Simulation summary

Crystal, Symmetry, System, Theory, Remark, Result
nickel platinum sulfide NiPt3S4, Fmmm, -, TM, -, formation energy -0.33 eV per atom
palladium cobalt boride PdCo3B2, Fmm2, -, SOGGA, -, magnetic moment 0.54 μB per atom
AsS2, C2/m, +2% axial strain along [010] at fixed cross-section, DSH, -, calculated smallest direct gap 2.268 eV
SrCaNI, P63mc, -, HSE06, -, formation energy -1.22 eV per atom
Ca2MoO5, C2, -1.5% biaxial strain in the (001) plane, SevenNet-0 (machine-learned potential), -, volume 15.3 Å³ per atom
cesium silver gold selenide Cs2AgAuSe2, P-6m2, -, LDA+SOC, "doubtful: differences from other cells or methods may come from unequal k-meshes, smearings or other settings", shear modulus (Hill average) 17.74 GPa; Young's modulus (Hill average) 46.41 GPa; elastic constant C11 85.64 GPa; elastic constant C12 52.70 GPa
La2Y2PtCu3, Cm, -, r²SCAN, -, calculated band gap 0.00 eV
Ba-Mg-Cu compound Ba4Mg3Cu, P4/mmm, -, PET-OMAD-S (machine-learned potential), -, lowest optical phonon at the zone centre (negative if imaginary) 28.99 cm⁻¹
Ti3ZrBi2P2, P-3m1, P3m1 order with 4% unlike pairs, WC, doubtful: a label or description may not fit the structure that was computed, density of states within about 0.4 eV of the Fermi level 0.528 states/eV per atom
Sc-Mn-Pt compound ScMnPt2, P4/mmm, -, PBEsol, doubtful, magnetocrystalline anisotropy (positive for an easy axis) 0.437 meV/atom; magnetocrystalline anisotropy per volume (positive for an easy axis) 4.563 MJ/m³
hafnium titanium nickel germanide Hf2TiNi4Ge4, Immm, +1.6% strain applied along the [010] axis, PBEsol, -, volume 14.3 Å³ per atom
Hg2SiS4, I-42m, -, SG4, -, volume 24.1 Å³ per atom
yttrium scandium aluminum nitride YSc2Al2N5, I4/mmm, -, HSE06, -, calculated band gap 1.10 eV
barium strontium aluminum sulfide BaSrAl4S8, C222, (100) in-plane biaxial strain of +1%, PET-MAD-S 1.6 (machine-learned potential), -, "energy relative to the unstrained cell 1.122 meV/atom; mean in-plane stress, positive in tension 0.719 GPa"
Cs-K-Bi compound CsKBi3, Fmmm, -, PBEsol, without LO-TO splitting, highest zone-center phonon 130 cm⁻¹
NbS2 (niobium disulphide), P-6m2, shear strain of +3% between the [11-20] and [1-100] directions, vdW-DF, -, density of states within about 0.4 eV of the Fermi level 0.717 states/eV per atom